DFT results

* [Ce(C2O4)(OH)(H2O)5]+ (solvent: water), square antiprismatic, singlet, ligand bound by 2 carboxyl O; ligand, in any protonation state: oxalate: B3LYP-D4/C-PCM with 12 explicit outer waters mean bond length from Ce to the ligand's carboxyl O 2.377 Å, mean bond length from Ce to hydroxide 2.047 Å, mean bond length from Ce to water 2.533 Å, number of hydrogen bonds donated to the outer waters 10, number of hydrogen bonds accepted from the outer waters 4
* aqueous [Ce(CHO2)(H2O)7]²⁺, dodecahedral, doublet, ligand bound by 1 carboxyl O; ligand, in any protonation state: formate: B3LYP-D4/C-PCM with 12 explicit outer waters mean bond length from Ce to the ligand's carboxyl O 2.512 Å, mean bond length from Ce to water 2.587 Å, number of hydrogen bonds donated to the outer waters 13, number of hydrogen bonds accepted from the outer waters 4